r2SCAN+rVV10 run on (2×1)-reconstructed Si(100) surface with each dimer atom capped by a single I, etch step (*Si)2(*SiI)SiI + H(g) → Si-H-Si, with the radical bridging the two atoms whose bond has parted (H• breaking the Si-Si back bond), cell area 1.18 nm² (remark: includes the strain of a crowded layer; its k-points omit Γ, so the gap may be too wide) finished: highest occupied level of the slab relative to the vacuum level before reaction = -5.53 eV, pre-reaction lowest unoccupied energy level of the slab with respect to vacuum = -4.13 eV, vacuum-referenced energy of the slab's highest occupied state after reaction and desorption of any volatile product = -4.63 eV, position of the slab's lowest empty electronic level after the step and loss of any gaseous product (vacuum level set to zero) = -4.23 eV